compound; space group; case; method; remark; isotropic ²⁷Al HFCC [MHz]; ²⁷Al anisotropic hyperfine constant b (A∥ = a + 2b) [MHz]
wurtzite aluminum nitride; -; hafnium-silicon pair (Hf_{Al}–Si_{Al}), charge +1, spin 1/2, about C1 symmetry, nucleus: Al with 4 N at 1.87 to 1.95 Å, 3.26 Å from the atom with the most spin; DD-PBE0 on HSE06 geometries; "sensitive to the k-mesh; rough, as it's sensitive to the k-mesh; the isotropic part lacks core polarization"; 13.7; 1.25
alpha-aluminum oxide; R-3c; tantalum atom occupying an aluminum lattice site, charge 0, spin 1, about C3 symmetry, nucleus: Al with 6 O at 1.84 to 1.98 Å, 3.57 Å from the atom with the most spin, mean of 3 alike; DD-PBE0 on HSE06 geometries; the isotropic part lacks core polarization; 9.66; 0.73